Calculated properties

| formula | symmetry | method | ΔEf [eV/atom] |
|---|---|---|---|
| FeCoNi2B4 | Pm | DFT-PBE | -0.33 |